Simulation summary

compound; symmetry; functional; result
tetragonal Hg2PbTe4Zn; #115; DFT (r2SCAN); reciprocal of the direction-averaged inverse hole effective mass 0.644 m_0
monoclinic In2SSeTe; #11; HSE06+D3(BJ); computed E_gap 0.5 eV